Calculated properties

Task: estimate the DFT-LDA result for K2MoF5 (space group P4/mmm) (remark: not the ground state; doubtful).
Answer: reciprocal of the direction-averaged inverse hole effective mass 2.245 mₑ

Q: What does PET-OMat-S (machine-learned potential) give for orthorhombic In2Al2NSb3 (space group Pmm2, orthorhombic)?
A: The average volume per atom is 26 Å3/atom.